## pristine Cu(111) compared to a-SiO$_2$ with a surface OH density of 4.1 per nm², initial uptake of MoCl5 after the inhibitor acetylacetone (enol) (100 Pa; a full layer wherever it stays), precursor at 10 Pa
transition-state theory on r²SCAN+rVV10 (no better than guessing on published processes) results
remark: this method missed its lab check on sticking probabilities; first steps on ideal surfaces, not a film's selectivity; one patch of a glass that a learned potential made; the slab has a lower form; this approach missed its lab check on selectivity; uptake on Cu(111) may be too high; uptake on SiO2 may be too low
log10 of the uptake rate on Cu(111) over that on SiO2 (250 °C): 1.0
log10 of the uptake rate on Cu(111) over that on SiO2 (400 °C): 1.8
log10 of the uptake rate on Cu(111) over that on SiO2 (550 °C): 2.2